Calculated properties

MgZnS2 (Pna21), +0.5% biaxial strain in the (001) plane
functional: HSE06
calculated minimum vertical band gap: 3.976 eV

orthorhombic LaGaO3 (Pnma), +4.5% shear strain between [001] and [010]
functional: HSE06
calculated minimum vertical band gap: 5.510 eV
energy difference ΔE with respect to the unstrained lattice: 7.740 meV atom⁻¹
shear stress: 4.657 GPa
observed: unstrained LaGaO3 (orthorhombic perovskite, Pnma): band gap = 4.4 eV

NiSiS3 (C2/m, #12)
functional: rev-vdW-DF2
calculated minimum vertical band gap: 0.836 eV

SiSe2 (I-42d, #122), (001) biaxial strain, ε = +3.6%
functional: HSE06
calculated minimum vertical band gap: 3.603 eV